SevenNet-0 (machine-learned potential) run on B2 NbRu (Pm-3m) (remark: without LO-TO splitting) finished: highest zone-center phonon frequency = 39 cm⁻¹